r2SCAN meta-GGA run on a-InGaZnO4 obtained at a quenching rate of 3 K ps⁻¹, O atom (bonded to 2 In, 1 Ga and 1 Zn; to 2 In and 1 Ga without the defect; 3.92 Å from the defect) at interstitial H (charge -1; as a hydroxyl; nearest metals Zn at 2.3 Å, Zn at 2.6 Å, Zn at 2.6 Å, In at 2.7 Å and Zn at 2.9 Å) (remark: such values missed their lab check; a learned potential made the glass; metals trap two of the electrons, and in HSE06 such forms are almost never as stable as charge +1; includes a lasting rearrangement of the glass) finished: ¹⁷O C_Q = 2.91 MHz, EFG asymmetry parameter η = 0.18